Calculated properties

With PBEsol ΔSCF on r²SCAN+rVV10 geometries, we obtain for a Hf atom (bonded to 4 Cl, and to 2 O of the surface) of intact adsorbed HfCl4 on bare w-ZnO(101̄0) (coverage 0.75 per nm²) (remark: not checked against measurements; less sure, as electrons probably drifted into a level that the hole pulls down; less sure for a transition metal in a compound) a core-level Hf 4f7/2 binding-energy shift (relative to Hf bonded to 4 Cl in gaseous HfCl4) of -1.65 eV.
With r²SCAN molecular dynamics, we obtain for the O PKA in InGaZnO₄ (layered, Ga/Zn-ordered structure, axes b < a < c, bonded to 1 Ga and 3 In, 182-atom cell at 0 K, kicked about 3° off [010], 43° from pointing at a bonded neighbour, on a line that passes 0.2 Å from the O atom 3.3 Å ahead, one trajectory after a recoil of 15.7 eV) (remark: may be off, as a trajectory didn't conserve energy well) a distance of the struck atom from its site (at 27.36 fs) of 2.64 Å, a distance of the struck atom from its site (at 42.33 fs) of 3.39 Å, a distance of the struck atom from its site (at 62.83 fs) of 4.09 Å, a distance of the struck atom from its site (at 93.12 fs) of 4.16 Å, a distance of the struck atom from its site (at 141.31 fs) of 3.81 Å and a distance of the struck atom from its site (at 210.94 fs) of 3.58 Å.
Calculations on the decomposition of adsorbed TaBr₅ to adsorbed TaBr₄ and adsorbed Br on aluminum-terminated Al₃Ta(110) with 17.2 preadsorbed aluminum atoms per square nanometer (1.4 nm² cell) with optB88-vdW//rev-vdW-DF2 (remark: the same calculation in rev-vdW-DF2 missed its lab check on clean surfaces' barriers; the saddle has no imaginary mode on a rigid slab) yield an activation barrier from the adsorbed reactant of 0.33 eV, an energy of the transition state relative to the gas-phase reactant of -1.18 eV and an energy of the transition state less that on the clean surface, both relative to the gas of 1.03 eV.
Calculations on an O atom (bonded to 1 In and 3 Ga; 3.96 Å from the defect) at interstitial H (charge +1; as a hydroxyl; nearest metals Ga at 2.3 Å, Ga at 2.6 Å, In at 2.6 Å, In at 3.0 Å and Ga at 3.0 Å) in amorphous indium gallium zinc oxide with an atomic ratio of In:Ga:Zn = 2:3:1 with DFT-r2SCAN (remark: such values missed their lab check; a learned potential made the glass) yield a quadrupole coupling C_Q of ¹⁷O of 2.36 MHz and a field-gradient asymmetry η of 0.33.
With DLPNO-CCSD(T)/CBS//B3LYP-D4 plus ωB97M-V/SMD solvation, we obtain for the aqueous Si(OH)F₂-OSiH₃ + OH⁻ reaction (Si–O cleavage, SiO₂ cluster model) (no further explicit waters, etchant at 1 mol/L, associative path) (remark: this method missed its lab check; with so few waters the separated reactants lie too high, so the etchant seems too reactive) a Gibbs energy of the reactant complex relative to the separated reactants (25 °C) of -83.6 kJ/mol, a Gibbs energy of the first transition state relative to the separated reactants (Si-O forms and H transfer, 25 °C) of -7.7 kJ/mol, a Gibbs energy of the intermediate relative to the separated reactants (adduct, 25 °C) of -107.1 kJ/mol, a Gibbs energy of the second transition state relative to the separated reactants (Si-O breaks, 25 °C) of -39.8 kJ/mol and a Gibbs energy of the product complex relative to the separated reactants (25 °C) of -72.1 kJ/mol.
With HSE06 on r²SCAN geometries, we obtain for heavily mercury-doped GaAs (F-43m, 1.4×10²¹ dopant atoms/cm³ on 6.25% of the gallium sites) (periodic array of neutral dopants, at the undoped r2SCAN lattice, no spin-orbit coupling) (remark: not checked against measurements) a Fermi level below the valence band edge of 0.310 eV and a Fermi level below the conduction band edge of 1.456 eV.
With DFT-r2SCAN, we obtain for an O atom (bonded to 3 Ga at 1.84 to 1.95 Å) in amorphous indium gallium zinc oxide with an atomic ratio of In:Ga:Zn = 1:4:1 (defect-free, quenched sample 5) (remark: such values missed their lab check; a learned potential made the glass) a quadrupole coupling C_Q of ¹⁷O of 5.84 MHz and a field-gradient asymmetry η of 0.40.
Calculations on Y replacing Hf in the TiN(001)/m-HfO₂(010)/TiN(001) stack with 7.5 additional O per square nanometre (3.1 Å from the electrode's outer plane at interface 1, in the monoclinic HfO2, at a site bonded to 7 O, 9.4×10¹³ per cm²) with DFT-r2SCAN (remark: one site in one model; includes a wider rearrangement of the stack; not checked against measurements) yield a formation energy at the electrode's Fermi level (against hcp Y and hcp Hf) of 0.62 eV.
Calculations on an In atom (bonded to 6 O and 1 H; to 6 O without the defect; 2.11 Å from the defect) at interstitial H (charge -1; as H on metal; nearest metals Zn at 1.7 Å, In at 2.1 Å, In at 2.2 Å, In at 3.0 Å and In at 3.0 Å) in amorphous In-Zn-O with In:Zn = 2:1 with LAK on r²SCAN geometries (remark: such values missed their lab check, which had only other elements; a learned potential made the glass; usually not the lowest form at this charge; the sign means little, as η is near 1) yield a quadrupole coupling C_Q of ¹¹⁵In of 103 MHz.
Calculations on adsorbed CHC(O)CC(CH)O on Ir(100) with RPBE//rev-vdW-DF2 (remark: the same calculation in rev-vdW-DF2 missed its lab check) yield a formation energy (against CH4(g), H2O(g) and H2(g)) of 7.14 eV.
Calculations on the pre-reaction complex of the gas-phase protolysis Zr(OH)₂F₂ + H₂O → Zr(OH)₃F + HF (singlet) with r²SCAN-D4//ωB97X-D3(BJ) (remark: not checked against measurements) yield an enthalpy at 298 K relative to the separated reactants of -59.8 kJ/mol.
With DFT (LDA), we obtain for polar Pca2₁ ZrO₂ with cation-site fractions of 3.12% Al and 3.12% V (stress-free, one quasi-random Zr30AlVO64 cell) (remark: not checked against measurements) a theoretical band gap (counting any defect levels) of 1.68 eV.
Calculations on carbon-doped polar orthorhombic HfO₂ (space group Pca2_1), C on 3.12% of anion sites, compensating V_O on 3.12% of O sites (stress-free, Hf32C2O60 cell) with r²SCAN+rVV10 yield an effective coordination number of Hf of 6.6, a mean bond length of Hf of 2.133 Å, an effective coordination number of O of 3.4, a mean bond length of O of 2.130 Å, an effective coordination number of C of 3.4 and a mean bond length of C of 2.222 Å.
Calculations on an O dangling bond (backed by one Si) with added F near the interface of SiO2 on the polar faces of 4H-SiC (3.3 Å into the amorphous SiO2 from interface 1, the Si face, (0001), of 4H-SiC against SiO2) with DFT-HSE06 (remark: one site in one model; the passivant doesn't stay bonded at the defect; the defect moves or rebonds away from this site; its depth differs with its charge) yield a net spin moment (charge state 0) of 2 μB, a length of the F atom's shortest bond, to Si (charge state 0) of 1.595 Å, an intrinsic atomic orbital (IAO) charge of the F atom (charge state 0) of -0.52 e and a largest Hirshfeld spin of one atom, on O (charge state 0) of 0.87 μB.
Calculations on an O atom (bonded to 2 In and 1 Ga at 1.84 to 2.11 Å) in amorphous In-Ga-Zn oxide (In:Ga:Zn = 3:2:1) (defect-free, quenched sample 6) with HSE06 on r²SCAN geometries (remark: such values missed their lab check; a learned potential made the glass) yield a quadrupole coupling C_Q of ¹⁷O of 6.26 MHz.
With DFT-HSE06, we obtain for a Ga vacancy near the interface of SiO2 on GaN(1-100) (1.5 Å into the GaN from interface 2, at a site bonded to 4 N) (remark: one site in one model; a metastable level; the defect moves or rebonds away from this site; this method missed its lab check) a transition level below conduction band of GaN (+2/+1) of 2.56 eV, a transition level above valence band of amorphous SiO2 (+2/+1) of 1.93 eV and a transition level below conduction band of amorphous SiO2 (+2/+1) of 5.55 eV.
Calculations on inward diffusion of F at the Al-terminated RuAl(100) surface (the most weakly bound atom of an adsorbed layer of 9.8 F atoms/nm² (7 per cell), with the others left on the surface, from its most stable site on the surface to that up to 2.15 Å deep) with r²SCAN+rVV10 + harmonic transition-state theory on rescaled rev-vdW-DF2 geometries and vibrations (remark: not checked against measurements; rough, as the saddle is mainly a motion of other atoms; the saddle leads to a state with another adatom moved) yield a log10 of the rate constant in s⁻¹ (200 °C) of -14.9, a log10 of the rate constant in s⁻¹ (300 °C) of -10.1 and a log10 of the rate constant in s⁻¹ (400 °C) of -6.8.
Calculations on a free-standing 1.14 nm thick (111) film of TaN (space group Fm-3m) (9 atomic layers, both faces Ta-terminated, 300 K, current along [1-21]) with PBEsol + non-self-consistent spin-orbit coupling on rescaled r²SCAN geometries (remark: not checked against measurements) yield a ballistic conductance per width of 13.3 G₀/nm, a ballistic conductance per cross-sectional area of 0.904 ×10¹⁵ S/m², a ratio to the bulk's ballistic conductance per area of 0.570 and a ratio to the bulk's conductivity (at the same constant relaxation time) of 0.332.
Calculations on the reaction Rh(acac)(cod)* → Rh(cod)* + acac* on Rh(211) precovered with 5.6 CH3 per nm² (1.78 nm² cell, acac: acetylacetonate, cod: 1,5-cyclooctadiene) with r²SCAN+rVV10//rev-vdW-DF2 (remark: the same calculation in rev-vdW-DF2 missed its lab check on clean surfaces' barriers; the barrier may be too high, as the path starts above the reactants' lowest state; DFT didn't follow the whole path; the slab's lower magnetic state isn't used) yield an activation barrier from the adsorbed reactant of 0.47 eV and an energy of the transition state relative to the gas-phase reactant of -1.16 eV.
With PBE0-D3(BJ)/SMD//B3LYP-D4, we obtain for In-P bond oxidation in an aqueous medium with H₂O₂ as the oxidizing agent (InP represented by an In(OH)₂(H₂O)-PH₂ cluster) (2 further explicit waters, etchant at 1 mol/L, multistep oxidation) (remark: this method missed its lab check; includes the metal's uptake of water; the metal may hold too few waters) a Gibbs energy of the reactant complex relative to the separated reactants (25 °C) of -14.0 kJ/mol, a Gibbs energy of the first transition state relative to the separated reactants (P-O forms, O-O breaks and H transfer, 25 °C) of 88.4 kJ/mol, a Gibbs energy of the first intermediate relative to the separated reactants (with the bond whole and no new group other than water on the metal after the oxidant has split, 25 °C) of -317.2 kJ/mol, a Gibbs energy of the second intermediate relative to the separated reactants (with the bond whole and a new group other than water on the metal after the oxidant has split, 25 °C) of -326.9 kJ/mol, a Gibbs energy of the third transition state relative to the separated reactants (2 H transfers, 25 °C) of -306.2 kJ/mol and a Gibbs energy of the third intermediate relative to the separated reactants (with the bond whole and a new group other than water on the metal after the oxidant has split, 25 °C) of -323.9 kJ/mol.
Calculations on the reaction N2H4 → NHNH2* + H* (dissociative adsorption) on bare ZrO₂(1̄11) in the monoclinic phase (1.33 nm² cell) with r²SCAN+rVV10 yield a length of the new H-O bond in the product of 0.98 Å and a length of the new N-Zr bond in the product of 2.09 Å.
With transition-state theory on RPBE//r²SCAN+rVV10, we obtain for the reaction H2O(g) → OH* + H* (dissociative adsorption) at the two atoms of one dimer (bare Ge and bare Ge) on otherwise Cl-covered Ge(001)-2×1 (2.56 nm² cell) (remark: r2SCAN+rVV10 missed its lab check on barriers) a log10 of the rate of crossing the barrier in s⁻¹ (from the gas at 1 Torr, per free site, 300 °C) of -2.9, a log10 of the rate of crossing the barrier in s⁻¹ (from the gas at 1 Torr, per free site, 400 °C) of -2.1, a log10 of the rate of crossing the barrier in s⁻¹ (from the gas at 1 Torr, per free site, 500 °C) of -1.6, a log10 of the rate constant of crossing the barrier in s⁻¹ (from the adsorbed state, 300 °C) of 2.7, a log10 of the rate constant of crossing the barrier in s⁻¹ (from the adsorbed state, 400 °C) of 4.2 and a log10 of the rate constant of crossing the barrier in s⁻¹ (from the adsorbed state, 500 °C) of 5.3.
Calculations on the (C_Si–V_O) defect complex in α-quartz SiO₂ (net spin 1 μB at charge -1 and 0 μB at charge -2) with DD-r²SCAN (remark: it has rearranged away from the named sites) yield a mass-weighted displacement ΔQ between the charge states (-1/-2) of 3.42 amu^½ Å and a largest displacement of an atom between the charge states (-1/-2) of 0.28 Å.
With r²SCAN+rVV10, we obtain for a loss peak (mostly the bend of NH bonded to two Si) in the infrared difference spectrum (after less before, reacting groups only, field normal to the surface, 20 cm-1 line width) of the step N-H* + SiCl4 → N-SiCl3* + HCl on β-phase Si₃N₄ (0001) surface with areal densities of 6.0 NH₂/nm² and 6.0 NH/nm² (1.5 nm² cell) (remark: not checked against measurements; the product may have lower forms) an infrared intensity lost (per cell, as that of one line of the same height) of 20 km/mol.
With r²SCAN+rVV10, we obtain for the band of the antisymmetric C-H stretch of CH3 bonded to Si (2 modes per cell) at the reacting site after the step SiH3CH3(g) → SiH2CH3* + H* (at two bonded surface atoms (bare Ge and bare Ge)) on otherwise H-passivated (110) surface of Si (1.3 nm² cell) (remark: not checked against measurements; the product may have lower forms) an infrared intensity (per cell, field normal to the surface) of 2.4 km/mol.
With a collision-limit estimate on ωB97M-V//PBE0-D3(BJ), we obtain for the gas-phase reaction [ZnHMe]2 → 2 ZnHMe (remark: not checked against measurements; at the collision or kT/h limit) a log10 of an upper bound on the high-pressure rate constant in s⁻¹ (400 °C) of 13.1.
With DFT-r2SCAN, we obtain for a suspended 0.78 nm diameter [100]-oriented nanowire of TiSi₂ (space group Cmcm) (12 atoms per repeat, as Ti4Si8, 300 K, current along the wire) (remark: not checked against measurements; magnetic here, unlike the bulk, perhaps spuriously) a ballistic conductance (Fermi level shifted by -0.2 eV) of 3.26 G₀, a ballistic conductance (Fermi level shifted by -0.1 eV) of 3.11 G₀, a ballistic conductance (Fermi level shifted by +0.1 eV) of 3.18 G₀ and a ballistic conductance (Fermi level shifted by +0.2 eV) of 3.34 G₀.
Calculations on the aqueous cleavage of the In-O bond of In(OH)2(H2O)-OSn(OH)3 (a cluster model of an oxide of In, Ga, Zn or Sn, such as IGZO or ITO) by H2O2 (keeping its O-O bond) (3 further explicit waters, etchant at 1 mol/L, a path on which the metal first binds the new group) with ωB97M-V/SMD//B3LYP-D4 (remark: this method missed its lab check; includes the metal's uptake of water; the metal may hold too few waters; forms with a further bridge, which can be much lower, were left out) yield a Gibbs energy of the reactant complex relative to the separated reactants (25 °C) of -92.9 kJ/mol, a Gibbs energy of the first transition state relative to the separated reactants (In-O forms, 25 °C) of -68.2 kJ/mol, a Gibbs energy of the intermediate relative to the separated reactants (with the bond whole and a new group other than water on the metal, 25 °C) of -90.6 kJ/mol, a Gibbs energy of the second transition state relative to the separated reactants (In-O breaks, 25 °C) of -40.7 kJ/mol and a Gibbs energy of the product complex relative to the separated reactants (25 °C) of -58.3 kJ/mol.
Calculations on an O atom (bonded to 3 In and 1 Ga at 2.09 to 2.23 Å) in amorphous indium gallium zinc oxide with an atomic ratio of In:Ga:Zn = 5:1:6 (defect-free, quenched sample 6) with HSE06 on r²SCAN geometries (remark: such values missed their lab check; a learned potential made the glass) yield a quadrupole coupling C_Q of ¹⁷O of -2.14 MHz.
Calculations on a surface Ni atom (bonded to 6 Si, and to Ru of the adsorbate; 1.3 Å below the adsorbate-free surface's top heavy atom) beside intact adsorbed Ru(EtCp)2 on bare NiSi (010) substrate (Pnma axes, b < a, c) (coverage 0.44 per nm²) with RPBE ΔSCF on r²SCAN+rVV10 geometries (remark: its lab check passed, but had no case like this; the thin slab distorts; the surface is metastable, as it has a lower form; partly dissociated, with a bond stretched by over 18%) yield a core-level Ni 2p3/2 binding-energy shift (relative to the substrate's own line) of -0.34 eV.
With PBE0-D3(BJ)//ωB97X-D3(BJ), we obtain for the gas-phase reaction BCl(OCH₃)₂ + CH₃OH → B(OCH₃)₃ + HCl (remark: the same calculation in ωB97M-V missed its lab check on activation energies) an activation enthalpy at 298 K (from separated reactants, singlet path) of 21.1 kJ/mol.
With RPBE//rev-vdW-DF2, we obtain for the reaction SiH2Cl2* → SiH2Cl* + Cl* on Si-terminated IrSi(011) (axes b < a < c) precovered with 4.4 PF3 per nm² (1.57 nm² cell) (remark: not checked against measurements) a reaction energy (each species adsorbed separately) of 0.71 eV.